{"formula": "AsF3 + F⁻ channel of DEA to gaseous AsF4", "xc": "PBE0-D3(BJ)//ωB97X-D3(BJ)", "remark": "not checked against measurements", "thermochemical threshold at 0 K [eV]": -1.72}
{"formula": "EI fragmentation CoCl + e⁻ → Cl⁺ + Co + 2e⁻ in the gas phase", "xc": "PBE0-D3(BJ)//ωB97X-D3(BJ)", "remark": "not checked against measurements; the double hybrid and the other functionals disagree", "thermochemical threshold at 0 K [eV]": 16.85}
{"formula": "the gas-phase dissociative ionization e⁻ + GaMe2Et → GaMeEt⁺ + CH3 + 2 e⁻", "xc": "CCSD(T)//ωB97X-D3(BJ)", "remark": "not checked against measurements", "thermochemical threshold at 0 K [eV]": 9.14}
{"formula": "gas-phase DEA reaction AsHCl2 + e⁻ → AsCl2⁻ + H", "xc": "ωB97M-V//ωB97X-D3(BJ)", "remark": "not checked against measurements; a ground state's spin is unsure", "thermochemical threshold at 0 K [eV]": 0.97}
{"formula": "dissociative electron attachment to gas-phase InI producing In⁻ and I", "xc": "r²SCAN-D4//ωB97X-D3(BJ)", "remark": "not checked against measurements; an atom's spin-orbit lowering may be too small", "thermochemical threshold at 0 K [eV]": 2.81}
{"formula": "gas-phase dissociative ionization e⁻ + CNMe → CH2NC + H⁺ + 2 e⁻", "case": "parent molecule: methyl isocyanide", "xc": "r²SCAN-D4//ωB97X-D3(BJ)", "thermochemical threshold at 0 K [eV]": 17.36}
{"formula": "the gas-phase dissociative electron attachment e⁻ + OF → O⁻ + F", "xc": "B2GP-PLYP-D3(BJ)//ωB97X-D3(BJ)", "remark": "not checked against measurements", "thermochemical threshold at 0 K [eV]": 0.65}
{"formula": "the gas-phase dissociative electron attachment e⁻ + AlMe2(CH2tBu) → AlMe2⁻ + CH2tBu", "xc": "ωB97M-V//ωB97X-D3(BJ)", "remark": "not checked against measurements", "thermochemical threshold at 0 K [eV]": 2.56}
{"formula": "the gas-phase dissociative ionization e⁻ + RuH2Cl → RuH2 + Cl⁺ + 2 e⁻", "xc": "r²SCAN-D4//ωB97X-D3(BJ)", "remark": "not checked against measurements; a species has a lower, rearranged form", "thermochemical threshold at 0 K [eV]": 16.59}
{"formula": "electron ionization of gaseous SeO(OH) with neutral loss of SeO to leave OH⁺ and 2 free electrons", "xc": "PBE0-D3(BJ)//ωB97X-D3(BJ)", "remark": "not checked against measurements", "thermochemical threshold at 0 K [eV]": 15.50}
{"formula": "SiClBrI + Cl⁻ channel of DEA to gaseous SiCl2BrI", "xc": "r²SCAN-D4//ωB97X-D3(BJ)", "remark": "not checked against measurements", "thermochemical threshold at 0 K [eV]": 0.77}
{"formula": "electron-impact fragmentation of SiHCl2I gas into the cation SiCl2I⁺ and the atomic anion H⁻", "xc": "r²SCAN-D4//ωB97X-D3(BJ)", "remark": "not checked against measurements", "thermochemical threshold at 0 K [eV]": 10.57}